Calculated properties

* RhPtO<sub>4</sub> [P2/m, No. 10]: DFT-r2SCAN (remark: the crystal is unstable) O<sub>2</sub> release energy 1.39 eV per molecule
* Ir2Zn11 [I-43m]: DFT-r2SCAN bulk modulus B 124 GPa
* IrSr<sub>2</sub>Si [Amm2, No. 38]: r2SCAN+rVV10 heat of formation -0.54 eV per atom
* In<sub>16</sub>TlSe<sub>7</sub>S<sub>16</sub> [Pmm2, No. 25], (201) surface plane: DFT-r2SCAN (remark: may be polar) specific surface energy 0.41 J/m²
* GdAsO<sub>3</sub> [Pnma, No. 62]: DFT-r2SCAN ρ<sub>calc</sub> 6.48 g/cm^3, energy above the convex hull of competing phases 67 meV/atom, cohesion energy 5.61 eV per atom
* niobium-germanium [P4/mmm, No. 123]: DFT-r2SCAN ρ<sub>calc</sub> 8.43 g/cm^3, energy above the convex hull of competing phases 134 meV/atom, cohesion energy 6.04 eV per atom, density of states at the Fermi level 0.81 per eV per atom; vs experiment: Nb3Ge (β-W type, Pm-3n): density 8.47 g/cm³ (X-ray density)
* GaInNi<sub>2</sub> [P6<sub>3</sub>/mmc, No. 194], (0001) surface plane: BEEF-vdW, on RPBE's structures ΔE<sub>ads</sub> of C* (DFT, BEEF-vdW) 2.12 eV, BEEF-vdW adsorption energy of CH<sub>3</sub> 0.57 eV, ΔΔE_ads(C − CH<sub>3</sub>) from DFT with BEEF-vdW 1.54 eV
* GeAs<sub>2</sub>Te<sub>4</sub> [R3m, No. 160]: DFT-HSE06 computed VBM–CBM gap 0.00 eV
* NaInB2N2 [P63/mmc], (0001) surface: DFT-r2SCAN specific surface energy 0.03 J/m²
* Hg<sub>2</sub>Pd<sub>2</sub>OsZr<sub>2</sub> [I4/mmm, No. 139]: DFT-r2SCAN net spin moment 0.00 μ_B/atom
* Al<sub>3</sub>FeNbSc [Cm, No. 8], (11-1) surface plane: DFT-r2SCAN specific surface energy 1.79 J/m²
* Ti15S28 [P321]: r2SCAN+rVV10 (remark: the magnetic order is undecided) net spin moment 0.00 μ_B/atom
* Ba5Ag6C32 [C2/m]: r2SCAN+rVV10 mean atomic volume 14.5 Å3/atom
* BiInSe3 [P321]: r2SCAN+rVV10 net spin moment 0.00 μ_B/atom
* Te<sub>2</sub>SO<sub>7</sub> [Pmn2<sub>1</sub>, No. 31]: DFT-HSE06 computed minimum direct band gap 4.98 eV
* CuGeSiO<sub>5</sub> [Pnma, No. 62]: r2SCAN+U+rVV10 bulk modulus B 74 GPa
* In<sub>5</sub>LiSe<sub>4</sub>S<sub>4</sub> [F-43m, No. 216]: r2SCAN+rVV10 computed minimum direct band gap 0.94 eV
* La2Cr2Co12Si3 [R-3m]: DFT-r2SCAN mean atomic volume 13.0 Å3/atom
* Cr3Ru2Ge2 [P4/mmm], (001) surface: DFT-r2SCAN work function φ 5.00 eV
* Ni<sub>2</sub>NbLaSi<sub>2</sub> [P-6m2, No. 187]: DFT-r2SCAN modulus of rigidity 78 GPa, elastic modulus (E) 197 GPa
* Na3ScGe2Se6 [P-31c]: DFT-HSE06 computed VBM–CBM gap 2.72 eV
* PtLa<sub>2</sub>N<sub>2</sub> [I4/mmm, No. 139]: r2SCAN+rVV10 ρ<sub>calc</sub> 9.42 g/cm^3, energy above the convex hull of competing phases -133 meV/atom, cohesion energy 6.32 eV per atom
* Sn<sub>5</sub>ZrZnO<sub>13</sub> [C2/m, No. 12]: DFT-HSE06 net spin moment 0.00 μ_B/atom
* SnCd<sub>8</sub>Ag<sub>16</sub>Ge<sub>8</sub>S<sub>31</sub> [P1, No. 1]: r2SCANh mean atomic volume 23.2 Å3/atom
* FeGa [R-3m], (11-20) surface: DFT-r2SCAN E<sub>ads</sub>(F) from r2SCAN -0.85 eV
* LiAlGe2P4 [I-4], (100) surface: DFT-r2SCAN VBM depth below vacuum 5.03 eV
* CuNaSe [P4/nmm, No. 129], (001) surface plane: the study of adsorption in HSE06+D4 (starting from r2SCAN's structures) CO adsorption energy (HSE06+D4) -0.23 eV
* Cs3La4AgTe8 [R3m]: DFT-r2SCAN ρ<sub>calc</sub> 4.92 g/cm^3, energy above the convex hull of competing phases 24 meV/atom, cohesion energy 4.04 eV per atom
* Rh<sub>2</sub>SrO<sub>4</sub> [Pnma, No. 62]: DFT-r2SCAN modulus of rigidity 87 GPa, elastic modulus (E) 227 GPa
* ZnNa<sub>2</sub>GeTe<sub>4</sub> [I-4, No. 82]: DFT-HSE06 computed VBM–CBM gap 1.78 eV
* In<sub>7</sub>Zn<sub>18</sub>Au<sub>28</sub>Li<sub>3</sub> [R3, No. 146]: DFT-r2SCAN ρ<sub>calc</sub> 13.18 g/cm^3, energy above the convex hull of competing phases 38 meV/atom, cohesion energy 2.82 eV per atom, density of states at the Fermi level 0.20 per eV per atom
* W<sub>8</sub>TaSb<sub>15</sub>O<sub>48</sub> [P1, No. 1]: r2SCANh net spin moment 0.00 μ_B/atom